Computed values

Calculations on the band of the O-H stretch of hydrogen-bonded OH bonded to Si (the highest in wavenumber of 3 such; one mode per cell) at the reacting site after the step O-H* + SiMe3(NMe2) → O-SiMe2(NMe2)* + CH4 on amorphous SiO2 with 4.1 OH per nm² (1.5 nm² cell) with rev-vdW-DF2 (remark: one small patch, and a learned potential made the glass; the product may have lower forms) yield a bond length averaged over the stretching bonds of 0.996 angstrom.

With rev-vdW-DF2, we obtain for the band of the Si-H stretch of SiH bonded to three Si (one mode per cell) at the reacting site after the step SiH3CH3(g) → SiH2CH3* + H* (at neighbouring atoms of two dimers in one row (bare Si and bare Ge)) on bare Si(001) slab with the (2×1) reconstruction (2.4 nm² surface cell) (remark: the product may have lower forms) a bond length averaged over the stretching bonds of 1.509 angstrom.

Calculations on the band of the Si-N stretch of NH2 bonded to Si (mixed with the motion of the slab's own bonds; one mode per cell) at the reacting site after the step N-H* + SiMe2(NMe2)2 → N-SiMe(NMe2)2* + CH4 on β-Si$_3$N$_4$(0001) with 6.0 NH$_2$/nm² and 6.0 NH/nm² (1.5 nm² surface cell) with r²SCAN+rVV10 (remark: the product may have lower forms) yield a bond length averaged over the stretching bonds of 1.723 angstrom, a Cartesian IFC between the bonded atoms in the bond direction of 20.4 eV/Å² and a weight of the assigned motion in the band of 67 %.